crystal, case, method, remark, "log10 of the equilibrium fractional coverage by the intact molecule, ignoring reactions (250 °C)"
amorphous SiO2 with 4.1 OH/nm², "(dimethylamino)trimethylsilane adsorbed, 1.45 nm² surface unit cell, gas-phase pressure of 10 Pa", transition-state theory on rev-vdW-DF2//r2SCAN+rVV10, not checked against measurements; one patch of a glass that a learned potential made; the slab has a lower form, -4.7